First-principles data

Mn3Mo gate on amorphous HfO2
functional: DFT-r2SCAN
remark: a learned potential made the glass
work function of the separated electrode: 4.071 eV
unrelaxed interfacial separation energy per unit area: 2.953 J/m2

MnSc gate on amorphous Al2O3
functional: DFT-r2SCAN
remark: a learned potential made the glass
work function of the separated electrode: 3.003 eV
unrelaxed interfacial separation energy per unit area: 3.100 J/m2

crystalline Pt gate on amorphous Al2O3, with 2 O/nm² at the interface
functional: DFT-r2SCAN
remark: a learned potential made the glass
work function of the separated electrode: 5.984 eV
unrelaxed interfacial separation energy per unit area: 1.211 J/m2

crystalline Ti3TaC4 on amorphous HfO2 with 2 O/nm² between them
functional: DFT-r2SCAN
remark: a learned potential made the glass
work function of the separated electrode: 4.812 eV
unrelaxed interfacial separation energy per unit area: 3.645 J/m2

AlTa gate on amorphous ZrO2
functional: DFT-r2SCAN
remark: a learned potential made the glass
work function of the separated electrode: 4.178 eV
unrelaxed interfacial separation energy per unit area: 2.385 J/m2

largely disordered BeRh on amorphous ZrO2 with 4.5 O/nm² between them
functional: DFT-r2SCAN
remark: a learned potential made the glass
work function of the separated electrode: 5.039 eV

crystalline Hf3NbN4 gate on amorphous HfO2
functional: DFT-r2SCAN
remark: a learned potential made the glass
work function of the separated electrode: 2.722 eV
unrelaxed interfacial separation energy per unit area: 2.599 J/m2

crystalline TiAlN2 gate on amorphous ZrO2, with 4.5 O/nm² at the interface
functional: DFT-r2SCAN
remark: a learned potential made the glass
work function of the separated electrode: 6.309 eV